Simulation summary

r2SCAN-L run on Na2LiCoH6 (No. 164), neutral O interstitial defect, 60-atom simulation cell, with respect to the elemental phases (remark: doubtful: it includes the strain energy of another functional's geometry) finished: formation energy = -2.68 eV
GGA-PBEsol run on Ni6InSb (P4/mmm), neutral Ni vacancy (next to 8 Ni and 4 Sb), 32-atom cell, from the pure elements finished: formation energy = 0.94 eV